Simulation summary

formula & space group & case & theory & remark & result \\
\hline
beta-silicon nitride & - & C substitutional on Si paired with a P substitutional on Si, charge 0, spin 1/2, about C1 symmetry, nucleus: Si with 4 N at 1.75 to 1.78 Å, 2.99 Å from the atom with the most spin & HSE & - & Voronoi spin population of the atom 0.024 electrons; integrated s spin density inside the atomic PAW sphere 0.007 electrons; p-projected spin magnetization within the atom's PAW sphere 0.009 electrons; d-projected spin magnetization within the atom's PAW sphere 0.002 electrons \\
WSi₂ (tungsten disilicide) & I4/mmm, #139 & Al diffusion via vacancies, substitutional on the Si site, paired with a Si vacancy, chemical potentials limited by the elemental phases or spontaneous vacancy formation, competing compounds neglected & r²SCAN & this method missed its lab check; may not be converged with the cell's size; diffusion in real samples may be far faster & Q with thermal equilibrium vacancies (W-rich limit) 2.42 eV; Q with thermal equilibrium vacancies (Si-rich limit) 2.89 eV \\
NbH2 adsorbed on Si-terminated NbSi2(10-12) & - & - & RPBE//rev-vdW-DF2 & the same calculation in rev-vdW-DF2 missed its lab check; the surface itself rearranges & formation energy relative to Nb(s) and H₂(g) -0.32 eV \\
amorphous In-Ga-Zn oxide (In:Ga:Zn = 3:2:1) & - & O atom (of a hydroxyl; neighbours Ga at 1.85 Å (which has 4 O), Zn at 2.18 Å (5 O); H at 0.972 Å; 0.97 Å from the defect) at interstitial H (charge +1; as a hydroxyl; nearest metals Ga at 2.4 Å, Zn at 2.5 Å, Ga at 3.1 Å, In at 3.2 Å and Zn at 3.7 Å) & HSE06 ΔSCF on r2SCAN geometries & a learned potential made the glass; without the cell's charged background, about 0.2 eV higher per unit of positive charge & O 1s core-level binding energy shift relative to the O average in the defect-free film 1.98 eV \\
Si(100)-2×1 with both atoms of every dimer capped by a single H & - & reaction Si-H* + SiHCl3 → Si-SiHCl2* + HCl (ligand exchange on a hydrogen-ended surface), A = 1.18 nm² per surface cell & HSE06-D3(BJ)//r2SCAN+rVV10 & not checked against measurements & adsorption energy prior to reaction, negative for binding -0.42 eV; reaction energy from separated reactants to separated products 0.33 eV; E(adsorbed products) − E(separated reactants), before desorption 0.15 eV; E_des of the gaseous product 0.18 eV \\
corundum (alumina) & - & Hf substitutional on Al, spin magnetic moments of 1 and 0 μB in charge states 0 and -1, respectively & HSE & - & acceptor ionization energy (0/-) 7.41 eV; E_c − ε(0/-) 0.70 eV \\
C₂H₅* on Mo(110) & - & in-plane cell area 1.12 nm² & rev-vdW-DF2 & - & average formation energy per adsorbate at a coverage of 0.9 nm⁻², relative to gas-phase CH₄ and H₂ 0.40 eV; average formation energy per adsorbate at a coverage of 1.8 nm⁻², relative to gas-phase CH₄ and H₂ 0.42 eV; average formation energy per adsorbate at a coverage of 2.7 nm⁻², relative to gas-phase CH₄ and H₂ 0.44 eV; average formation energy per adsorbate at a coverage of 3.6 nm⁻², relative to gas-phase CH₄ and H₂ 0.45 eV; average formation energy per adsorbate at a coverage of 4.5 nm⁻², relative to gas-phase CH₄ and H₂ 0.57 eV; average formation energy per adsorbate at a coverage of 5.3 nm⁻², relative to gas-phase CH₄ and H₂ 0.61 eV \\
gaseous SiF(NCO)⁺ & - & doublet, cation of: fluoro(isocyanato)silicon & ωB97X-D3(BJ) & - & Hirshfeld charge on Si 0.93 e; Hirshfeld charge on F -0.08 e; Hirshfeld charge on the isocyanato ligand 0.15 e; Hirshfeld spin density on Si 0.75; Hirshfeld spin density on F 0.09; Hirshfeld spin population on the isocyanato ligand 0.16 \\